DFT results

calcium gadolinium nickel phosphide CaGdNi₂P₂ (space group P6₃/mmc, hexagonal) by r2SCAN => reflectance (450 nm) 38 %, reflectance (550 nm) 47 %, reflectance (633 nm) 46 %, reflectance (650 nm) 46 %
intermetallic CoIr₂ (space group Cm, monoclinic) by r2SCAN => states at the Fermi level 0.83 per eV per atom
strontium scandium selenide SrSc₂Se₄ (space group Cmcm, orthorhombic) by r²SCAN+rVV10 => quadrupole coupling size (Sc) 13.4 MHz, highest NQR line (Sc) 2.85 MHz
lithium gold nitride Li₇AuN₂ (space group Cmmm, orthorhombic) by r2SCAN => formation energy -0.45 eV/atom